First-principles data

According to HSE06, rhombohedral Cl6 Ir1 Tl1 (space group R-3m) has a calculated minimum direct band gap of 1.59 eV.
At the HSE06 level, trigonal In2 S5 Zn1 Zr1 (space group P3m1) shows a calculated minimum direct band gap of 1.10 eV.
According to HSE06, orthorhombic Ga1 Li1 S1 Te1 (space group Pna2<sub>1</sub>) has a calculated minimum direct band gap of 3.03 eV and a calculated energy gap including spin-orbit interaction of 2.91 eV.
According to r2SCAN+rVV10, tetragonal ordered Cs<sub>0.5</sub>Li<sub>0.5</sub>Cl (space group P4/nmm) has a calculated minimum direct band gap of 6.12 eV.
According to HSE06, monoclinic Br13 Cs2 P3 Zn10 (space group Cm) has a calculated minimum direct band gap of 3.27 eV.
At the HSE06 level, rhombohedral Ba2 Pd1 Te1 (space group R-3m) shows a calculated minimum direct band gap of 1.13 eV and a theoretical density of 5.32 g/cc.
At the HSE06 level, tetragonal Br3 Nb1 O1 (space group P-42<sub>1</sub>m) shows a calculated minimum direct band gap of 3.00 eV.
At the HSE06 level, trigonal ordered Ga<sub>0.2</sub>Al<sub>0.8</sub>N (space group P3m1) shows a calculated minimum direct band gap of 4.55 eV.
At the HSE06 level, monoclinic F4 H10 Mg7 (space group C2/m) shows a calculated minimum direct band gap of 6.19 eV, a theoretical density of 1.29 g/cc and an energy above the convex hull of competing phases of 51 meV/atom.
According to HSE06, rock-salt SrSe (space group Fm-3m) has a calculated minimum direct band gap of 3.70 eV. When SrSe (Fm-3m) is measured, the smallest direct gap is 4.47 eV (NaCl type, single crystal, 2 K, direct gap at X point).
According to r2SCAN+rVV10, triclinic F2 O7 Si4 (space group P1) has a calculated minimum direct band gap of 6.59 eV.
At the r²SCAN level, triclinic S1 Sn1 (space group P1) shows a calculated minimum direct band gap of 1.51 eV. In the lab, S1 Sn1 (orthorhombic, Pnma) shows a smallest direct gap of 1.3 eV.